DFT results

crystal; space group; method; result; expt.
Eu2Nb5O9; P4/mmm; PBE; "density 7.22 g cm⁻³; formation energy with respect to competing phases 37 meV atom⁻¹; cohesive energy 6.69 eV atom⁻¹; N(EF) 0.20 per eV per atom"; -
Mg3Mn4O8; R-3m; r2SCAN+U; "density 4.41 g cm⁻³; formation energy with respect to competing phases 45 meV atom⁻¹"; -
Zr2Ca2BaO7; Cmc2_1; r2SCAN; "density 4.93 g cm⁻³; formation energy with respect to competing phases 46 meV atom⁻¹; cohesive energy 6.61 eV atom⁻¹"; -
Fe4Ti4H; I4/mmm; r2SCAN; "density 6.21 g cm⁻³; cohesive energy 4.64 eV atom⁻¹; N(EF) 0.491 per eV per atom"; -
Ti2SrBaO6; R3m; r2SCAN; "density 5.54 g cm⁻³; formation energy with respect to competing phases 9 meV atom⁻¹; cohesive energy 6.45 eV atom⁻¹"; -
TaO2; P2_1/c; r2SCAN; "density 10.10 g cm⁻³; formation energy with respect to competing phases 39 meV atom⁻¹; cohesive energy 7.36 eV atom⁻¹"; TaO2 (phase not stated): density 10 g/cm³ (tetragonal)
Co3Mn2Th; P6/mmm; r2SCAN; "density 9.46 g cm⁻³; cohesive energy 4.50 eV atom⁻¹; N(EF) 0.96 per eV per atom"; -
Ga3O7P; R3m; r2SCAN; "density 4.81 g cm⁻³; formation energy with respect to competing phases -2 meV atom⁻¹; cohesive energy 5.10 eV atom⁻¹"; density 4.843 g/cm³ (trigonal, calculated from X-ray cell)
LaK2IO6; Fm-3m; PBE; "density 4.64 g cm⁻³; formation energy with respect to competing phases -66 meV atom⁻¹; cohesive energy 4.27 eV atom⁻¹"; -
Li3B2O4F; C2/c; r2SCAN; "density 2.42 g cm⁻³; formation energy with respect to competing phases 44 meV atom⁻¹; cohesive energy 5.58 eV atom⁻¹"; -
rock-salt HgTe; -; r2SCAN+D4; "density 9.80 g cm⁻³; formation energy with respect to competing phases 122 meV atom⁻¹; N(EF) 0.61 per eV per atom"; HgTe (F-43m): density 8.17 g/cm³
MnLi2F6; P6_222; r2SCAN; "density 1.38 g cm⁻³; formation energy with respect to competing phases 125 meV atom⁻¹; cohesive energy 4.14 eV atom⁻¹"; -
Au2Y3; P4/mbm; PBE; "density 8.59 g cm⁻³; formation energy with respect to competing phases 32 meV atom⁻¹; cohesive energy 4.46 eV atom⁻¹; N(EF) 1.36 per eV per atom"; -
ZrI3; P6_3/mcm; r2SCAN+rVV10; "density 5.18 g cm⁻³; formation energy with respect to competing phases -53 meV atom⁻¹; cohesive energy 3.69 eV atom⁻¹; N(EF) 0.35 per eV per atom"; density 5.18 g/cm³ (hexagonal)
RbCr5S8; C2/m; r2SCAN; "density 3.76 g cm⁻³; formation energy with respect to competing phases -21 meV atom⁻¹; cohesive energy 4.14 eV atom⁻¹"; -
SnNaKTe5; I4/mcm; r2SCAN; "density 4.92 g cm⁻³; formation energy with respect to competing phases 53 meV atom⁻¹; cohesive energy 2.61 eV atom⁻¹"; -